Computed values

With r2SCAN, we obtain for BeO (beryllium monoxide) (space group P6_3mc, #186) (wurtzite phase, under pure shear stress on the (0001) plane in the [1-100] direction) a linear-elastic shear modulus of 147 GPa.